Calculated properties

HSE gives Zn_{Ga}-Ga_{As} in GaAs (charge 0, spin 1/2, about Cs symmetry, nucleus: As with 4 Ga at 2.45 to 2.46 Å, 8.03 Å from the atom with the most spin, mean of 2 alike) (remark: probably depends on the cell's size; the isotropic part lacks core polarization; in a test radical the isotropic part was over 25% off the all-electron value) an A_iso(⁷⁵As) of 7.88 MHz and an axial component T of the As-75 hyperfine tensor (A∥ = a_iso + 2T) of 8.40 MHz.